First-principles data

DFT (r2SCAN) predicts that Mg3Sc4Ru (P4/mmm) has a D(E) averaged from about 0.2 eV below to about 0.2 eV above EF of 0.600 states/eV per atom.
HSE12s predicts that the Fe2Pd6Ag(001) surface (C2/m) (7.6-Å-thick slab) has a D(E) averaged from about 0.2 eV below to about 0.2 eV above EF of 0.273 states/eV per atom, a spin polarisation in the vicinity of the Fermi level of -17.52 % and a highest spin magnetic moment among all atomic sites of 3.692 Bohr magnetons.
DFT (r2SCAN) gives the Cs2IrCl4Br2(100) surface (I4/mmm) (11.1-Å-thick slab) a D(E) averaged from about 0.2 eV below to about 0.2 eV above EF of 0.528 states/eV per atom, a spin polarisation in the vicinity of the Fermi level of -88.99 % and a highest spin magnetic moment among all atomic sites of 0.635 Bohr magnetons.
SG4 predicts that InGa4P2Sb3 (R3m) has a D(E) averaged from about 0.2 eV below to about 0.2 eV above EF of 0.034 states/eV per atom.
MVS predicts that BaMg5Au2 (Immm) has a D(E) averaged from about 0.2 eV below to about 0.2 eV above EF of 0.559 states/eV per atom.
DFT-PBEsol predicts that the Ag2SnSe3(010) surface (Imm2) (12.6-Å-thick slab) has a D(E) averaged from about 0.2 eV below to about 0.2 eV above EF of 0.084 states/eV per atom.
optPBE-vdW gives the CaRhCoP2(100) surface (I-4m2) (3.9-Å-thick slab) a D(E) averaged from about 0.2 eV below to about 0.2 eV above EF of 0.723 states/eV per atom and a highest spin magnetic moment among all atomic sites of 0.000 Bohr magnetons.
WC gives a (0001) film of Fe2Al (about 10 Å thick ({111} on the underlying cubic axes)) a D(E) averaged from about 0.2 eV below to about 0.2 eV above EF of 0.520 states/eV per atom, a spin polarisation in the vicinity of the Fermi level of -16.86 % and a highest spin magnetic moment among all atomic sites of 2.518 Bohr magnetons.
AM05 gives Ca5Mg (P-6m2) a D(E) averaged from about 0.2 eV below to about 0.2 eV above EF of 1.144 states/eV per atom.
r²SCAN+rVV10 predicts that Pt7Pd2 (P-31m) has a D(E) averaged from about 0.2 eV below to about 0.2 eV above EF of 1.765 states/eV per atom.
MVS gives CrPd4 (I4/m) (remark: not the ground state) a D(E) averaged from about 0.2 eV below to about 0.2 eV above EF of 1.331 states/eV per atom, a spin polarisation in the vicinity of the Fermi level of 75.97 % and a highest spin magnetic moment among all atomic sites of 3.601 Bohr magnetons.
HISS gives a film, in (101) orientation, of MoCr8 (slab thickness ca. 8 Å, Miller indices {310} in the underlying cubic lattice, W substitution at the outermost Cr positions) a D(E) averaged from about 0.2 eV below to about 0.2 eV above EF of 0.578 states/eV per atom.
hybrid DFT (HSE06) predicts that the MnFe2Ni3(100) surface (P4/nmm) (5.2-Å-thick slab) has a D(E) averaged from about 0.2 eV below to about 0.2 eV above EF of 0.313 states/eV per atom, a spin polarisation in the vicinity of the Fermi level of -29.46 % and a highest spin magnetic moment among all atomic sites of 4.218 Bohr magnetons.
HSEsol gives IrRhZnSi (F-43m) a D(E) averaged from about 0.2 eV below to about 0.2 eV above EF of 0.291 states/eV per atom and an average Fermi velocity of 5.305 10⁵ m/s.
mBEEF predicts that the Ca2AlF8(100) surface (C2/m) (13.1-Å-thick slab) has a D(E) averaged from about 0.2 eV below to about 0.2 eV above EF of 1.060 states/eV per atom.
DFT-PBEsol predicts that the TiMo(010) surface (Pmmn) (6.7-Å-thick slab) has a D(E) averaged from about 0.2 eV below to about 0.2 eV above EF of 1.331 states/eV per atom.